Calculated properties

DD-r2SCANH run on Si3P2 (space group P21/m) finished: calculated band gap = 1.48 eV
r2SCAN+rVV10 run on ordered In0.25Ga0.75Se0.25S0.75 (space group R3m) finished: calculated Kane energy at the minimum direct band gap = 2.11 eV
r2SCAN+rVV10, averaged at 300 K run on Na2CuSb (space group Cmcm) finished: mean hole effective mass mh* = 0.58 m_e
r2SCAN meta-GGA run on ScTaS4 (space group I-4) (remark: without LO-TO splitting) finished: highest optical phonon frequency at Γ = 444 1/cm